1. ThSi2 (I4_1/amd, #141): LDA (VWN) N(E) within ~0.2 eV of EF 0.723 states/eV per atom
2. RuCoSi2 (P4/mmm, #123), -1.5% biaxial strain in the (001) plane: DFT-PBEsol N(E) within ~0.2 eV of EF 0.504 states/eV per atom, ΔE vs. the undeformed cell 8.265 meV/atom, mean in-plane stress σ∥ (positive = tensile) -7.458 GPa
3. Mn2SbPSe6 (R3, #146): DFT (LDA) N(E) within ~0.2 eV of EF 0.511 states/eV per atom, DOS spin polarization near EF 36.92 %, largest atomic spin magnetic moment 3.732 μ_B
4. Hf3RuN4 (R-3m, #166): rVV10 N(E) within ~0.2 eV of EF 0.236 states/eV per atom
5. ZrVC2 (C2/m, #12), +0.8% uniaxial strain along [100]: RPBE N(E) within ~0.2 eV of EF 0.457 states/eV per atom
6. LaYCu2Sb4 (P4mm, #99), +1.2% uniaxial strain along [100]: r2SCAN+rVV10 N(E) within ~0.2 eV of EF 0.305 states/eV per atom
7. RhPt2Pd2Au3 (P2/m, #10), -2% biaxial strain in the (001) plane: DFT-PBE (remark: doubtful) N(E) within ~0.2 eV of EF 1.273 states/eV per atom, largest atomic spin magnetic moment 0.001 μ_B
8. NiAl5 (C2/m, #12), -1.5% uniaxial strain along [100]: DFT-PBEsol N(E) within ~0.2 eV of EF 0.367 states/eV per atom